1. diffusion of the Ge interstitial or interstitialcy along the Σ19 (331)[1-10] symmetric tilt grain boundary in diamond-cubic Si, charge state q = 0: r²SCAN (remark: not checked against measurements) segregation energy ΔE_seg measured from the same defect in the bulk Si lattice (negative = attractive) -1.56 eV